Computed values

ordered TaW0.75Mo0.25 (space group Pmmm); r²SCAN; σ_abs/V for a small spherical nanoparticle in water at λ = 400–700 nm: 14 μm²/μm³; σ_abs/V for a small spherical nanoparticle in water at λ = 700–1350 nm: 4.4 μm²/μm³
Sr2RhZn3Ga4 (space group P-4m2); r²SCAN; hyperbolic bandwidth: 0.00 eV; average interband dielectric loss factor ε″ over the 800–2500 nm band: 40
double perovskite LiLa2RuO6; HSE; calculated E_g (direct): 2.55 eV
Sc6Ir5Cu (space group Cmmm); r²SCAN; cell volume per atom: 17 Å3/atom